interstitial H near the interface of monoclinic ZrO2(001) on amorphous SiO2, 0.1 Å into the amorphous SiO2 from interface 1, bonded to 1 O at charge +1, bonded to 1 Si + 1 Zr at charge -1 / r2SCAN (remark: one site in one model; one charge is only metastable; the H stays a proton, with its electrons on the stack's own atoms; a charge may be bound only by the small cell; the same calculation in HSE06 missed its lab check) / defect level (+1/0) measured from the valence band edge of monoclinic ZrO<sub>2</sub>: 4.48 eV